First-principles data

With r²SCAN, we obtain for LaMgAl intermetallic (space group P6_3mc) a σ_abs/V for a small spherical nanoparticle in water at λ = 400–700 nm of 20 μm²/μm³ and a σ_abs/V for a small spherical nanoparticle in water at λ = 700–1350 nm of 5.6 μm²/μm³. Calculations on MgCd3(SeO3)4 (space group P-1) with r²SCAN yield a conduction-band effective mass of 1.90 m_e. With r2SCAN shifted to the HSE06 gap, we obtain for the sodium rhodium titanium oxide Na2Rh2TiO6 (space group C2/m) an index of refraction at 589 nm for light polarized perpendicular to the ab-plane of 2.01, a refractive index at 589 nm for light polarized along b of 2.45 and an a-axis refractive index at 589 nm of 2.49. With r2SCAN+rVV10, we obtain for the bismuth niobium fluoride BiNbF10 (space group P-1) an electron effective mass m_n* (density of states) of 1.9 m_e, a 300 K effective density of conduction-band states N_C of 6.6e+19 cm^-3, a gap to the next-higher conduction band of 0.23 eV, a hole effective mass of 7.5 m_e, a valence band DOS mass of 8.9 m_e and a hole effective density of states (Nv) at 300 K of 6.7e+20 cm^-3. With r²SCAN, we obtain for the holmium platinum arsenide HoPtAs (space group P6_3/mmc) an unscreened Drude plasma energy of 3.10 eV, a smallest principal Drude plasma energy ħω_p of 2.72 eV, a lowest plasmon frequency of 14.93 eV, a percentage of solar radiation absorbed by an opaque slab of 52 %, a daylight transmission at 10 nm thickness of 33 % and a bandwidth of hyperbolic dispersion of 0.01 eV. With r²SCAN, we obtain for Mg3Rh2Pd intermetallic (space group Cmmm) an interband imaginary permittivity ε″ at 3 eV of 8.5 and an interband imaginary permittivity ε″ at 5 eV of 5.2. Calculations on YTaRh2 intermetallic (space group P4/mmm) with r²SCAN yield a reflectivity for light of wavelength 450 nm of 47 %, a reflectivity for light of wavelength 550 nm of 48 %, a reflectivity for light of wavelength 633 nm of 50 % and a reflectivity for light of wavelength 650 nm of 50 %. Calculations on the copper titanium oxide Cu3TiO4 (space group P2/m) with HSE yield a magnitude of the largest Cu magnetic moment within atomic spheres of 0.74 μ_B and a magnitude of the largest O magnetic moment within atomic spheres of 0.12 μ_B. With r²SCAN, we obtain for Ta5W intermetallic (space group Cmmm) a ρλ product along the least favorable axis of 8.36 ×10⁻¹⁶ Ω m². Calculations on Cs2UBr4F2 (space group C2/m) with r2SCAN+U yield a Cs-site V_zz of 3.40 ×10²¹ V/m², an electric field gradient asymmetry η at the cesium nucleus of 0.20, an absolute value of eQV_zz/h at the cesium nucleus of 0.282 MHz, a highest NQR transition frequency for Cs of 0.060 MHz, a Br-site V_zz of 9.77 ×10²¹ V/m² and an electric field gradient asymmetry η at the bromine nucleus of 0.69. Calculations on KCu7CdO2(SeO3)2Cl9 (space group C2/m) with r2SCAN shifted to the HSE06 gap yield a refractive index extrapolated to infinite wavelength of 1.93, an electronic contribution to the dielectric constant of 3.74, a refractive index at 589 nm of 2.02, a long-wavelength birefringence of 0.024, a 589 nm birefringence of 0.048 and an Abbe coefficient of 11. With r²SCAN, we obtain for the strontium rhodium copper arsenide SrRhCuAs2 (space group I-4m2) a reflectivity for light of wavelength 450 nm of 34 %, a reflectivity for light of wavelength 550 nm of 41 %, a reflectivity for light of wavelength 633 nm of 53 % and a reflectivity for light of wavelength 650 nm of 55 %.